According to rev-vdW-DF2, a 4-atom In cluster on CH<sub>3</sub>-terminated Si(111), with one CH<sub>3</sub> per top-layer Si atom (minimum-energy configuration found, non-reacted with the surface) (remark: the same calculation in r2SCAN+rVV10 missed its lab check) has an island binding energy per atom with respect to well-separated adatoms (> 0 if bound) of 1.10 eV, an energy required to detach a single atom from the cluster onto the bare surface as an isolated adatom of 1.82 eV, an average binding energy per atom of the supported cluster, free-atom reference (positive = bound) of 1.35 eV and a binding energy relative to separate adsorbed clusters of 2 and 2 atoms (positive if bound) of 1.93 eV.